Computed values

Crystal & Space group & System & Functional & Remark & Result \\
\hline
silver bismuth oxide Ag$_{2}$BiO$_{3}$ & Pnn2 & Au atom occupying an Ag lattice site (AuAg) (3-fold site), 1 out of 8 & GW (G₀W₀@PBE) & - & calculated energy gap between occupied and unoccupied states 1.183 eV \\
olivine MnPO$_{4}$ & - & Ti atom occupying a Mn lattice site (TiMn), with 25% titanium & PBE0 & not the ground state & calculated energy gap between occupied and unoccupied states 1.395 eV; net magnetic moment of the simulation cell (spin only) 13 μB; largest atomic spin magnetic moment 4.231 μB \\